Computed values

gas-phase dissociative ionization e⁻ + BBr3(SMe2) → BBr3⁺ + Me2S + 2 e⁻ by r2SCAN-D4//ωB97X-D3(BJ) (remark: not checked against measurements) → thermochemical threshold energy at 0 K 10.96 eV